Simulation summary

With MACE-MPA-0 (machine-learned potential), we obtain for FePt12In3 (P4/mmm) a lowest zone-center optical phonon frequency (negative if imaginary) of 39.67 cm⁻¹. With PET-OMat-S (machine-learned potential), we obtain for La₆InSn₂ (P6̄2m, no. 189) a lowest zone-center optical phonon frequency (negative if imaginary) of 31.89 cm⁻¹. Calculations on Rb2LiInH6 (Fm-3m) with HSE yield a lowest zone-center optical phonon frequency (negative if imaginary) of 97.42 cm⁻¹. Calculations on BAl3P3As (P3m1) with GFN1-xTB (tight binding) yield a lowest zone-center optical phonon frequency (negative if imaginary) of 55.84 cm⁻¹. Calculations on VFe₃ (Pm3̄m, no. 221) with GGA-PBEsol (remark: doubtful) yield a lowest zone-center optical phonon frequency (negative if imaginary) of 216.1 cm⁻¹. Calculations on C10H12N2O8S2 (P-1) (at 2 GPa) with rVV10 yield a lowest zone-center optical phonon frequency (negative if imaginary) of 61.42 cm⁻¹. Calculations on B3AlP4 (Amm2) with PET-OMat-S (machine-learned potential) yield a lowest zone-center optical phonon frequency (negative if imaginary) of 123.5 cm⁻¹. Calculations on Ba₂TiOS₃ (Immm, no. 71) with GGA-PBEsol yield a lowest zone-center optical phonon frequency (negative if imaginary) of -373.5 cm⁻¹. With GGA-PBEsol, we obtain for Hf₃Ti₃CoSb₂ (P6̄2m, no. 189) a lowest zone-center optical phonon frequency (negative if imaginary) of 89.55 cm⁻¹. With PET-OMat-S (machine-learned potential), we obtain for Pt6InAl (P4/mmm) a lowest zone-center optical phonon frequency (negative if imaginary) of 64.01 cm⁻¹. Calculations on TiCo₃B₂ (P6/mmm, no. 191) with GGA-PBEsol yield a lowest zone-center optical phonon frequency (negative if imaginary) of 85.80 cm⁻¹. With rev-vdW-DF2, we obtain for Ge3SeTe2 (P3m1) a lowest zone-center optical phonon frequency (negative if imaginary) of 60.38 cm⁻¹. Calculations on HfRuIn₅ (P4/mmm, no. 123) with HSE yield a lowest zone-center optical phonon frequency (negative if imaginary) of 79.80 cm⁻¹. With GGA-PBEsol, we obtain for Ba₃ZnSe₄ (R3̄c, no. 167) a lowest zone-center optical phonon frequency (negative if imaginary) of 53.24 cm⁻¹. With PET-OMat-S (machine-learned potential), we obtain for WMo2Ni (R-3m) a lowest zone-center optical phonon frequency (negative if imaginary) of -27.89 cm⁻¹. Calculations on C₆H₄F₄Cl₂N₂ (P1̄, no. 2) with rVV10 yield a lowest zone-center optical phonon frequency (negative if imaginary) of 38.70 cm⁻¹. Calculations on Sc₂ZrTaN₄ (P2/m, no. 10) with PET-OMat-S (machine-learned potential) yield a lowest zone-center optical phonon frequency (negative if imaginary) of 135.1 cm⁻¹. With GGA-PBEsol, we obtain for Ni₂AuCuIn₈ (P422, no. 89) a lowest zone-center optical phonon frequency (negative if imaginary) of 55.12 cm⁻¹. Calculations on Ba₄O₃ (R3̄m, no. 166) with MACE-MPA-0 (machine-learned potential) yield a lowest zone-center optical phonon frequency (negative if imaginary) of 29.84 cm⁻¹. With PET-OMAD-S (machine-learned potential), we obtain for Ga3Al3P2Sb4 (Cm) a lowest zone-center optical phonon frequency (negative if imaginary) of 50.70 cm⁻¹. Calculations on Ti₂CoAl₅ (P4/mmm, no. 123) with PET-OMat-S (machine-learned potential) yield a lowest zone-center optical phonon frequency (negative if imaginary) of 141.0 cm⁻¹. Calculations on ZrCoGe2 (P4/nmm) with MACE-MPA-0 (machine-learned potential) yield a lowest zone-center optical phonon frequency (negative if imaginary) of 85.78 cm⁻¹. Calculations on LuCuO₂ (R3̄m, no. 166) with MACE-MPA-0 (machine-learned potential) yield a lowest zone-center optical phonon frequency (negative if imaginary) of 105.2 cm⁻¹. With EAM (force field), we obtain for Pt₂Cu₃Au₃ (Pm, no. 6) (ordering with Pm symmetry, 43% of pairs unlike) a lowest zone-center optical phonon frequency (negative if imaginary) of 44.18 cm⁻¹.